Simulation summary

a shorted capacitor of wurtzite Al0.67Sc0.33N (0001) between W(110) electrodes (8 cation planes thick, ordered alloy with zigzag chains of the rarer cation, bcc W strained to fit the film, abrupt single-domain model, with 1 N added for each outermost cation at its top interface, at the bottom electrode) was studied in r2SCAN+rVV10 (remark: this method missed its lab check; an electrode reconstructed; includes any change in the interface's bonding), where its Δφ_Bn on switching P from pointing toward the electrode to pointing away from it equals -0.31 eV and its effective screening length equals -0.013 angstrom.
Within r2SCAN+rVV10, atomic N adsorbed on AlN(10-10), with one NH2 on each top Al and one H on each top N (coverage 1.08 per nm², reacted: N2H2 (with NH2 from the surface, on Al)) (remark: not checked against measurements; other products may be lower) is found to have an energy change on reactive adsorption of the gas-phase molecule (negative if exothermic) of -2.45 eV.
Within r2SCAN with HSE06 band edges, interstitial Ar in α-AlF3 in R-3c (remark: a lower state may be missing; the carriers may be the host's own; a charge may not be stable; the host's gap may be too narrow) is found to have a (+1/0) charge transition level above the VBM of 1.46 eV and a donor ionization energy (+1/0) of 9.06 eV.
the reaction Co(tmeda)* + O* → Co(CH3N(CH3)CH2CHN(CH3)CH3)* + OH* on Co(0001) (tmeda: tetramethylethylenediamine) was studied in r2SCAN+rVV10//rev-vdW-DF2 (remark: the same calculation in rev-vdW-DF2 missed its lab check), where its transition-state energy relative to the separately adsorbed reactants equals 1.78 eV.
Within PBEsol, Al diffusion along the Σ5 (310)[001] symmetric tilt grain boundary in bcc Mo (remark: the same calculation in r2SCAN missed its lab check) is found to have an Arrhenius activation energy for diffusion along [001], including any point-defect formation term of 2.64 eV, an Arrhenius activation energy for diffusion along [1-30], including any point-defect formation term of 2.64 eV, an activation energy difference relative to bulk diffusion, along the easiest direction of -1.63 eV and a difference between grain-boundary and bulk activation energies plus segregation energy (lowest-barrier direction) of -1.73 eV.
zb-AlN:Mg,Sn with Mg on 16.7% and Sn on 16.7% of cation sites (fully relaxed, single Al32Mg8Sn8N48 SQS) was studied in HSE06 on r2SCAN+rVV10 geometries (remark: not checked against measurements), where its ΔE vs. wurtzite (B4) equals 20.5 meV per formula unit.
Within HSE06, a substitutional yttrium impurity at the titanium site in anatase (TiO2) (net magnetization 2 μB (q = +1), 1 μB (q = 0)) (remark: the same atoms are lower as another defect; the host also self-traps holes; such energies were too low in their lab check) is found to have an E_abs for hole photoemission to the valence band from q = +1 (vertical) of 2.44 eV.
Within r2SCAN, GaSb (F-43m) at 6.25% S occupancy of the Sb site (1.1×10²¹ S atoms per cm³) (periodic neutral dopants, pristine r2SCAN+rVV10 cell) (remark: rough, as the carriers share unlike valleys) is found to have an average relative lattice constant change expected on relaxing the supercell of -0.275 % and a relative change in lattice parameter per unit dopant concentration of -2.51 Å3.